{"compound": "RbGaSbH", "space_group": "P3m1", "method": "r²SCAN", "average volume per atom [A^3/atom]": 26.4}
{"compound": "IrRh3", "space_group": "Cmmm", "method": "PET-OMat-S (machine-learned potential)", "average volume per atom [A^3/atom]": 14.1}